Simulation summary

* Hf0.5Zr0.5O2:Ge (polar orthorhombic, Pca2_1) with Ge on 3.12% of cation sites and 3.12% of O sites vacant, the vacancies uncompensated, zero stress, one Zr16Hf15GeO62 special quasirandom structure (SQS): r2SCAN+rVV10 effective coordination number of Ge 1.8, mean bond length of Ge 2.027 Å, effective coordination number of Hf 6.6, mean bond length of Hf 2.126 Å, effective coordination number of Zr 6.5, mean bond length of Zr 2.138 Å
* antipolar orthorhombic (Pbca) ZrO2 with Ge on 6.25% of the cation sites, with the dopants filling adjacent cation planes in turn, normal to the polar phase's c axis, stress-free, Zr30Ge2O64 cell: r2SCAN+rVV10 effective coordination number of Ge 5.8, mean bond length of Ge 1.954 Å, effective coordination number of Zr 6.8, mean bond length of Zr 2.146 Å, effective coordination number of O 3.4, mean bond length of O 2.129 Å
* t-phase (P42/nmc) Hf0.5Zr0.5O2 with Ge dopants on 6.25% of cation sites and non-charge-compensating vacancies on 1.56% of O sites, zero stress, one Hf15Zr15Ge2O63 special quasirandom structure (SQS): r2SCAN+rVV10 (remark: the tetragonal cell is distorted, and is tetragonal only on average) effective coordination number of Ge 3.5, mean bond length of Ge 1.863 Å, effective coordination number of Hf 6.4, mean bond length of Hf 2.124 Å, effective coordination number of Zr 6.5, mean bond length of Zr 2.141 Å
* 4-formula-unit SrTiO3 perovskite supercell with 1 Ge substituted for Ti, fully optimized at 0 GPa, P4/m space group: r2SCAN+rVV10 (remark: not checked against measurements) effective coordination number of Ge 6, largest displacement of Ge from its ideal site 0.00 Å, mean bond length of Ti 1.947 Å, shortest bond of Ti 1.931 Å, effective coordination number of Ti 6, largest displacement of Ti from its ideal site 0.00 Å
* antipolar orthorhombic (Pbca) Hf0.5Zr0.5O2 with Ge on 6.25% of the cation sites, clamped to the polar phase's (111) plane at +1% biaxial strain, in its own lowest orientation, one quasi-random Hf15Zr15Ge2O64 cell: r2SCAN+rVV10 effective coordination number of Ge 5.2, mean bond length of Ge 1.920 Å, effective coordination number of Hf 6.7, mean bond length of Hf 2.142 Å, effective coordination number of Zr 6.8, mean bond length of Zr 2.156 Å
* polar orthorhombic (Pca21) ZrO2 with Ge on 3.12% of the cation sites, zero stress, one Zr31GeO64 special quasirandom structure (SQS): r2SCAN+rVV10 effective coordination number of Ge 5.5, mean bond length of Ge 1.925 Å, effective coordination number of Zr 6.6, mean bond length of Zr 2.142 Å, effective coordination number of O 3.3, mean bond length of O 2.131 Å